First-principles data

compound & symmetry & theory & remark & energy of mixing from CaPbSn2Te4 and CaPbSn2S4 in the Imma structure [meV/atom] \\
\hline
CaPbSn2Te3S & C2/m & hybrid DFT (HSE06) & doubtful: it includes the strain energy of another functional's geometry & 61.16 \\